Simulation summary

According to GGA-PBEsol, LaGd2SnO in P4/mmm, tetragonal (remark: not the ground state) has a magnetic moment of 2.84 μ_B/atom.

At the r2SCAN+D3(BJ) level, C16H22N2O4S in P1, triclinic (at p = 4 GPa) shows a calculated energy gap of 1.37 eV.

At the rev-vdW-DF2 level, Cu2CrSe4 in I-42m (-1% uniaxial strain along [001]) shows a V/N of 21.7 Å³ per atom.

According to DD-PBE0, Cs2TlAlCl6 in Fm-3m (+1.5% biaxial strain in the (111) plane, other dimensions held) has a calculated E_g^dir of 6.528 eV.

At the rev-vdW-DF2 level, GeSnC in P-3m1, trigonal shows an average DOS within approximately ±0.2 eV of the Fermi level of 0.146 states/eV per atom.

According to vdW-DF3-opt2, Al6Si5 in R-3c, rhombohedral (at p = 15 GPa) has a hole conductivity effective mass (directional harmonic mean) of 0.353 mₑ.

At the SCAN level, KIrSe2 in R-3m, rhombohedral shows a V/N of 22.4 Å³ per atom.

According to r²SCAN, LiVRhTl in F-43m, cubic (with the lattice vectors of LiTaRhTl) has a c44 of 24.20 GPa, a Poisson's ratio (Voigt–Reuss–Hill average) of 0.400, a v_L (polycrystal) of 3.777 km s⁻¹, a transverse wave speed c_T in a polycrystalline solid of 1.543 km s⁻¹ and a Debye temperature Θ_D from the average sound velocity of 206.2 K.

At the PET-OMat-S (machine-learned potential) level, BaGdS2 in R-3m, rhombohedral shows a c44 of 48.83 GPa, a Poisson's ratio (Voigt–Reuss–Hill average) of 0.247, a v_L (polycrystal) of 4.311 km s⁻¹, a transverse wave speed c_T in a polycrystalline solid of 2.499 km s⁻¹ and a Debye temperature Θ_D from the average sound velocity of 275.5 K.

According to LDA, PdAuSn in R3m, rhombohedral has an average DOS within approximately ±0.2 eV of the Fermi level of 0.407 states/eV per atom and a mean Fermi speed of 8.914 10⁵ m/s.

At the r²SCAN level, Y6N5F in C2/m, monoclinic (ε_biax = +2% in the (001) plane) shows an average DOS within approximately ±0.4 eV of the Fermi level of 0.211 states/eV per atom, an E_strain of 11.01 meV/atom and a mean biaxial stress (tension positive) of 6.018 GPa.

At the rev-vdW-DF2 level, carbon diselenide (CSe2) in P42/mnm, tetragonal (at p = 3 GPa) shows a V/N of 24.2 Å³ per atom.

According to BLYP, MgCu2Zn3O6 in P31m, trigonal has a magnetic moment of 0.00 μ_B/atom.

At the TASK level, Mn4AuAl5 in P4/mmm, tetragonal shows an average DOS within approximately ±0.2 eV of the Fermi level of 0.438 states/eV per atom, a DOS spin polarization near E_F of -32.62 % and a maximum local spin moment of 3.287 Bohr magnetons.

At the AM05+SOC level, CsCl-type YSb in Pm-3m shows a calculated energy gap of 0.00 eV.

At the HSE level, Cs4Rb4ZnHgBi4 in C2/m, monoclinic (at p = 1.5 GPa) (remark: doubtful) shows a hole conductivity effective mass (directional harmonic mean) of 1.017 mₑ.